First-principles data

When the reaction OH(surface) + HF(g) → F(surface) + H2O(g) on hydroxylated tetragonal SrTiO₃(001) surface with SrO termination in reconstructed form, carrying OH that bridge two Sr and lattice OH, after 1.7 OH per nm² were exchanged for F (A = 1.21 nm² per surface cell) is calculated with (RPA+rSE)@PBEsol//r2SCAN+rVV10 (remark: not checked against measurements; rSE may overbind here), the average reaction energy from zero to this coverage is -0.82 eV.
When a W(Ge) center in Ge (at the measured lattice, charge -1, spin 1/2, about D2d symmetry, nucleus: Ge with 1 W at 2.45 Å and 3 Ge at 2.45 to 2.46 Å, 2.45 Å from the atom with the most spin, mean of 4 alike) is calculated with r2SCAN on HSE06 geometries (remark: the isotropic part lacks core polarization), the isotropic component of the germanium-73 hyperfine tensor is 14.3 MHz and the uniaxial part (A∥ − A_iso)/2 of the Ge-73 hyperfine tensor is 0.24 MHz.
We ran RPBE on r2SCAN geometries on vacancy-mediated migration of Pd in VN (P6̄m2) (occupying the N lattice site, associated with a missing N atom) (remark: not checked against measurements; an upper bound; activation energies built on it missed their lab check) and found that its migration barrier within the (001) plane is 3.06 eV, its upper bound on the barrier to 3D long-range migration, E_m is 3.44 eV and its highest transition-state energy among the impurity hops, referenced to the ground-state impurity–vacancy complex is 1.00 eV.
We ran ωB97M-V/SMD//B3LYP-D4 on the aqueous cleavage of the Si-O bond of Si(OH)3-OH by HF2⁻ (6 further explicit waters, etchant at 1 mol/L, associative path) (remark: this method missed its lab check) and found that its gas-phase electronic term ΔE‡_gas of the Gibbs energy of activation at 25 °C is -42.1 kJ/mol, its implicit solvation term in ΔG‡ (25 °C) is 26.7 kJ/mol, its zero-point correction to the Gibbs free energy barrier at 25 °C is 13.2 kJ/mol, its thermal correction to ΔH‡ at 25 °C (ZPE not included) is -3.1 kJ/mol and its ΔG‡ − ΔH‡ at 25 °C (entropic term, −TΔS‡) is 58.2 kJ/mol.
When an O atom (bonded to 3 In and 1 Zn; 3.65 Å from the defect) at an O vacancy holding one H (charge +1; as H on metal; the missing O was bonded to 1 In and 3 Zn; nearest metals Zn at 2.0 Å, In at 2.2 Å, Zn at 2.3 Å, In at 3.0 Å and Zn at 3.1 Å) in amorphous In-Zn-O with In:Zn = 1:1 is calculated with HSE06 on r2SCAN geometries (remark: such values missed their lab check; a learned potential made the glass; includes a lasting rearrangement of the glass), the ¹⁷O C_Q is 2.64 MHz.
We ran LAK on r2SCAN geometries on an O atom (bonded to 1 Ga and 2 Zn; 3.70 Å from the defect) at an O vacancy (charge 0; the missing O was bonded to 4 Zn; nearest metals Zn at 1.5 Å, Zn at 1.8 Å, Zn at 1.9 Å, Zn at 2.5 Å and Zn at 3.3 Å) in amorphous Ga-Zn-O with Ga:Zn = 1:5 (remark: such values missed their lab check; a learned potential made the glass) and found that its ¹⁷O C_Q is 4.94 MHz.
We ran rev-vdW-DF2 on cyclo[CCCH₂CH₂CCCH₂CH₂](ads) on Ir(100) and found that its shortest C-Ir distance (adsorbate C, surface Ir) is 2.12 angstrom and its longest carbon-carbon bond length in the adsorbate is 1.60 angstrom.
We ran RPBE//rev-vdW-DF2 on the elementary step SiHCl₃* → SiHCl₂* + Cl* on RuSi(110) (CsCl structure, Ru/Si termination) precovered with 12.3 O nm⁻² (lateral cell area: 0.97 nm²) (remark: the surface itself rearranges; the layer rearranges into a lower form than its reference; the layer has a lower arrangement that the search missed; the barrier may be too high, as the path starts above the reactants' lowest state; counts from the reactant's rearranged layer; the top may be too high, as its layer is in a higher form than the reactant's; the search may have missed a lower arrangement of the layer; may include a further rebuilding of the surface; the reactant is unbound in this method, so this means little) and found that its intrinsic activation energy of the surface step, from the adsorbed reactant is 3.71 eV.
We ran r2SCAN+rVV10 on a gain peak (mostly the antisymmetric B-H stretch of BH2 bonded to two Si) in the infrared difference spectrum (after less before, reacting groups only, field normal to the surface, 20 cm-1 line width) of the step BH3(g) → BH2* + H* (at neighbouring atoms of two dimers in one row (bare Si and bare Si)) on otherwise H-passivated Si(001)-(2×1) surface (A_cell = 2.4 nm²) (remark: the product may have lower forms) and found that its harmonic frequency ω is 2645 cm-1.
We ran DFT (r2SCAN) on an O atom (bonded to 2 In, 1 Ga and 1 Zn at 2.01 to 2.23 Å) in amorphous In-Ga-Zn oxide (In:Ga:Zn = 1:2:1) (defect-free, quenched sample 7) (remark: such values missed their lab check; a learned potential made the glass) and found that its ¹⁷O C_Q is -2.05 MHz and its EFG tensor asymmetry is 0.83.
When wurtzite AlN with Be on 4.17% of the cation sites and Si on 4.17% of the cation sites (stress-free, one quasi-random Al44Be2Si2N48 cell, uniform polarization reversal through the layered hexagonal structure) is calculated with r2SCAN+rVV10 (remark: not checked against measurements), the polarization switching barrier is 241.1 meV per formula unit, the relative energy of the reversed state (initial state = 0, dopants not redistributed) is -0.6 meV per formula unit and the c-axis spontaneous polarization, half the polarization change on switching is 136.6 μC cm⁻².
We ran LAK with a full core hole on r2SCAN geometries on an O atom (neighbours Zn at 1.91 Å (which has 4 O), In at 2.16 Å (5 O), In at 2.24 Å (6 O), In at 2.33 Å (6 O)) in amorphous In-Ga-Zn oxide (In:Ga:Zn = 3:2:1) (defect-free, quenched sample 2, 1 eV broadening, energy scale calibrated to ZnO's measured peak) (remark: such values missed their lab check; a learned potential made the glass) and found that its oxygen K-edge XAS onset (0.25 Mb cross-section threshold) is 531.93 eV, its centroid energy of the O K-edge absorption spectrum between 528 and 548 eV is 538.25 eV, its oxygen K-edge absorption peak energy (1st of 2 peaks) is 533.6 eV and its O K-edge NEXAFS peak energy (2nd peak out of 2) is 538.3 eV.